First-principles data

ZnTe (space group F-43m), H on Te's site, charge +1, H relaxed off the site, like an interstitial beside a vacancy, no free-carrier scattering, 1e20 defects/cm³ | HSE06 (partly with r2SCAN force constants) + T-matrix and Boltzmann transport (remark: the same calculation in r2SCAN missed its lab check on dopants that give free carriers; the defect's scattering is probably a little low) | lattice thermal conductivity at 300 K with defect scattering from force-constant changes only: 6.41 W/mK
amorphous InGaZnO_x (In/Ga/Zn molar ratio 2/3/1), Ga atom (neighbours O at 1.83, 1.90, 1.90, 1.98 and 2.02 Å; nearest metal Ga at 2.77 Å; 2.55 Å from the defect) at interstitial H (charge +1; as a hydroxyl; nearest metals Ga at 2.5 Å, Ga at 2.6 Å, Ga at 2.6 Å, Zn at 2.7 Å and In at 2.8 Å) | LAK on r2SCAN geometries (remark: such values missed their lab check; a learned potential made the glass) | quadrupole interaction constant C_Q of the ⁷¹Ga nucleus: -4.9 MHz | asymmetry parameter of the nuclear quadrupole interaction: 0.52
Si, Se on a lattice site adjacent to Ni at an interstitial site, in its lowest form at each charge | hybrid DFT (HSE06) | lowest principal value of the force dipole tensor at defect charge q = 0 (positive when it dilates the crystal): 2.2 eV | intermediate eigenvalue of the elastic dipole tensor in charge state 0 (positive for lattice expansion): 2.8 eV | largest eigenvalue of the defect force-dipole tensor at charge 0 (positive when the defect expands the lattice): 7.7 eV
amorphous ternary oxide containing indium and gallium in a mole ratio of 1 to 1, O atom (bonded to 2 In and 1 Ga; 3.52 Å from the defect) at an O vacancy (charge 0; the missing O was bonded to 2 In and 2 Ga; nearest metals In at 2.0 Å, Ga at 2.0 Å, Ga at 2.4 Å, In at 2.9 Å and In at 3.4 Å) | HSE06 on r2SCAN geometries (remark: such values missed their lab check; a learned potential made the glass) | ¹⁷O quadrupole coupling constant (C_Q): 6.40 MHz
an extra Hf atom in amorphous Ta40W35Si25, relaxed from the largest voids, mean over sites | RPBE on r2SCAN geometries (remark: the same calculation in r2SCAN missed its lab check; a learned potential made the glass; some hops don't start from their lowest state; single hops understate the barrier to diffusion) | activation energy of the lowest-barrier elementary jump: 1.57 eV | insertion energy at the transition state of the easiest hop, with respect to bulk Hf: 3.15 eV
GaN, Mn substituting for Ga adjacent to P substituting for N, charge +2, spin 1, about C3v symmetry, nucleus: Ga with 4 N at 1.94 to 1.98 Å, 4.82 Å from the atom with the most spin | DD-PBE0 on HSE06 geometries | ⁶⁹Ga nuclear quadrupole coupling eQV_zz/h: 12.6 MHz | net spin within the atom's Voronoi cell: 0.001 electrons
TaAs (space group I41md), free-standing 1.17 nm thick (001) film, 8 atomic layers, unlike faces with the top one Ta-terminated, with 8.4 F atoms/nm² adsorbed in an ordered layer on the top face | PBEsol + non-self-consistent spin-orbit coupling on rescaled r2SCAN geometries | electronic density of states D(EF) per atom of the conducting material: 0.475 states/(eV atom)
hydroxyl-terminated alpha-Al2O3(1-102) with 4.1 terminal and 4.1 bridging OH groups per square nanometer, surface Al atom (bonded to 5 O, and to O of the adsorbate; 1.7 Å below the adsorbate-free surface's top heavy atom) beside intact adsorbed acetic acid, coverage 0.82 per nm² | HSE06 ΔSCF on r2SCAN+rVV10 geometries (remark: its calibration, in a metal, may not carry over; a bond of the surface opens) | Al 2p3/2 core ionization energy (relative to the vacuum level of the surface with no adsorbate, calibrated using one experimental peak): 78.88 eV
amorphous ternary oxide containing indium and zinc in a mole ratio of 5 to 1, In atom (bonded to 5 O; 3.28 Å from the defect) at interstitial H (charge +1; as a hydroxyl; nearest metals In at 2.6 Å, In at 2.8 Å, In at 2.9 Å, In at 2.9 Å and In at 3.1 Å) | HSE06 on r2SCAN geometries (remark: such values missed their lab check, which had only other elements; a learned potential made the glass) | C_Q(¹¹⁵In): 338 MHz
amorphous In-Ga-Zn oxide (In:Ga:Zn = 5:1:6), O atom (bonded to 3 In and 1 Zn; 2.68 Å from the defect) at interstitial H (charge -1; as H on metal; nearest metals In at 1.9 Å, In at 2.1 Å, Zn at 2.7 Å, Zn at 2.9 Å and In at 3.1 Å) | DFT (r2SCAN) (remark: such values missed their lab check; a learned potential made the glass; usually not the lowest form at this charge) | ¹⁷O quadrupole coupling constant (C_Q): -1.21 MHz | asymmetry parameter of the nuclear quadrupole interaction: 0.20
substitutional Si on the C site near the SiO2/4H-SiC(11-20) interface, 2.0 Å into the 4H-SiC from interface 1, at a site bonded to 4 Si | DFT (r2SCAN) (remark: one site in one model; includes a wider rearrangement of the stack; the same calculation in HSE06 missed its lab check) | position of the +2/+1 charge transition level relative to the valence-band maximum of 4H-SiC: 0.33 eV | position of the +1/0 charge transition level relative to the valence-band maximum of 4H-SiC: 0.40 eV
cation-codoped polar orthorhombic ZrO2 containing Mg (6.25% of cation sites) and Nb (12.5% of cation sites), stress-free, one quasi-random Zr26Nb4Mg2O64 cell, uniform polarization reversal with oxygen crossing the cation planes, through Pbcm | DFT (PBEsol) (remark: not checked against measurements) | transition-state energy for polarization switching, relative to the initial polar state: 132.8 meV per formula unit | energy of the polarization-reversed state with respect to the starting state, for a fixed dopant arrangement: 4.7 meV per formula unit | ½ΔP on switching, c-axis component: 68.5 μC cm⁻²
ferroelectric LiTaO3 (space group R3c), Ce substituting for Li | DD-RSH-CAM (remark: not checked against measurements) | emission FWHM at 300 K for hole capture in charge state +2: 0.72 eV
solution-phase reaction [TaO(OH)4(H2O)]⁻ + C9H7NO ⇌ [TaO(C9H6NO)(OH)3]⁻ + 2 H2O in water, ligand, in any protonation state: 8-hydroxyquinolinate | ωB97M-V/SMD//B3LYP-D4 with no outer waters (remark: not checked against measurements, and ωB97M-V/SMD's mean absolute error on binding constants is 9.3 log units) | decimal logarithm of the equilibrium constant K at 25 °C: 7.0 | ΔrG° at 25 °C: -40.1 kJ mol⁻¹
Mn_2 cluster on the clean Ta-terminated θ-TaN(0001) surface, lowest form found, unreacted with the surface | DFT (PBEsol) (remark: the same calculation in r2SCAN+rVV10 missed its lab check; its magnetic state differs between methods) | −E_form per atom of the adsorbed cluster, relative to isolated adatoms (positive = stable): 0.19 eV | detachment energy of one atom to an isolated adatom: 0.39 eV | binding energy per atom relative to free atoms (positive = bound): 3.96 eV
ordered Hf0.5Zr0.5O2 (space group P-1), Pt substituting for Hf, an ordered alloy, with the pure elements as reservoirs | r2SCAN with HSE06 band edges (remark: not checked against measurements) | energy of defect formation with the Fermi level at the gap centre: 10.64 eV | preferred defect charge q with the electron chemical potential at mid-gap: 0.00 e
amorphous InGaZnO_x (In/Ga/Zn molar ratio 3/2/1), Ga atom (bonded to 4 O; 3.53 Å from the defect) at an O vacancy (charge 0; the missing O was bonded to 2 In and 2 Ga; nearest metals Ga at 1.7 Å, Ga at 1.8 Å, In at 2.0 Å, In at 2.4 Å and In at 3.5 Å) | HSE06 on r2SCAN geometries (remark: such values missed their lab check; a learned potential made the glass; includes a lasting rearrangement of the glass) | quadrupole interaction constant C_Q of the ⁷¹Ga nucleus: 16.1 MHz
unpassivated Rh(111) surface, reaction WCl4* → WCl3* + Cl* (further dissociation; following WCl5 → WCl4* + Cl*; the grafted W is bonded to four Rh of the surface), 0.99 nm² cell | RPBE//r2SCAN+rVV10 (remark: not checked against measurements; its electronic state is in doubt; other bonds change too; r2SCAN+rVV10's magnetism here may be an artefact) | reverse activation energy: 0.28 eV
Ru at the W Σ3 (112) symmetric tilt GB with [1-10] tilt axis (bcc), one solute atom per 0.74 nm² | DFT (r2SCAN) (remark: only its sign was checked against measurements) | ΔW_sep per solute atom (Rice-Wang), solute at the most stable site of either fracture surface, negative for embrittlement: -0.75 eV | W_sep(segregated) − W_sep(clean), solute at the lowest-energy site on either fracture surface: -0.16 J/m2
amorphous InGaZnO_x (In/Ga/Zn molar ratio 10/1/1), In atom (bonded to 5 O; 2.61 Å from the defect) at interstitial H (charge -1; as a hydroxyl; nearest metals In at 2.6 Å, In at 2.6 Å, In at 2.7 Å, In at 2.8 Å and In at 3.1 Å) | HSE06 on r2SCAN geometries (remark: such values missed their lab check, which had only other elements; a learned potential made the glass; it may ionize in a larger cell; metals trap two of the electrons, and in HSE06 such forms are almost never as stable as charge +1) | C_Q(¹¹⁵In): -206 MHz
single interstitial Mo atom in a-Ta3N5, charge +6, mean over cells' lowest sites | DFT (r2SCAN) (remark: a learned potential made the glass) | Bader charge on the Mo atom: 2.37 e | total magnetisation: 0.0 μ_B
adsorbed layer of AlF on Al-terminated NiAl(100), 1.0 nm² cell | rev-vdW-DF2 (remark: not checked against measurements) | average E_ads at 1.0 adsorbates/nm², negative for exothermic adsorption: -2.44 eV | average E_ads at 4.0 adsorbates/nm², negative for exothermic adsorption: -2.24 eV | average E_ads at 8.0 adsorbates/nm², negative for exothermic adsorption: -2.22 eV | average E_ads at 10.0 adsorbates/nm², negative for exothermic adsorption: -2.19 eV | average E_ads at 11.0 adsorbates/nm², negative for exothermic adsorption: -2.13 eV | average E_ads at 12.1 adsorbates/nm², negative for exothermic adsorption: -1.99 eV
ferroelectric LiNbO3, Ba substituting for Li | hybrid DFT (HSE06) (remark: this method missed its lab check on levels) | emission FWHM at 300 K for hole capture in charge state 0: 0.45 eV
CH3OH(ads) → CH2OH(ads) + H(ads) on Mo(321) at a (CH3)3CN precoverage of 3.0 nm⁻², 1.67 nm² cell | optB88-vdW//rev-vdW-DF2 (remark: the same calculation in rev-vdW-DF2 missed its lab check on clean surfaces' barriers; the layer has a lower arrangement that the search missed; the layer rearranges into a higher form than its reference, and a lower one may exist; the search may have missed a lower arrangement of the layer; the clean surface's cell may differ in width) | ΔΔE_TS (covered − clean, each vs. gas phase): 0.30 eV